Rb₂KUS₄ [P2/m, monoclinic] | r2SCAN+rVV10 | net moment: 0.00 μB per atom
Co₃(BO₃)(PO₄) [Cm, monoclinic] | r2SCAN+U | net moment: 0.00 μB per atom
Co(IO₃)₂ [P2₁, monoclinic] | DFT (r2SCAN) | net moment: 0.33 μB per atom
CrAsO4 [I41md] | r2SCAN+U | net moment: 0.00 μB per atom
Ta₂NbSe₂S₄ [P3m1, trigonal] | r2SCAN+rVV10 | net moment: 0.26 μB per atom
Hf₂TiPd₃ [Cmmm, orthorhombic] | DFT (r2SCAN) | net moment: 0.00 μB per atom
FeNbTe₄ [Pmn2₁, orthorhombic] | r2SCAN+rVV10 | net moment: 0.18 μB per atom
NaPu₃S₄ [Cmmm, orthorhombic] | DFT (r2SCAN) | net moment: 2.12 μB per atom
SrNiF₅ [P2₁/c, monoclinic] | r2SCAN+U | net moment: 0.00 μB per atom
C2H8Cl3CuN [C2/c] | r2SCAN+rVV10 | net moment: 0.00 μB per atom
CuH₄P₂O₆ [P2₁/c, monoclinic] | DFT (r2SCAN) | net moment: 0.00 μB per atom
Tl2MoF6 [P-3m1] | r2SCAN+U | net moment: 0.22 μB per atom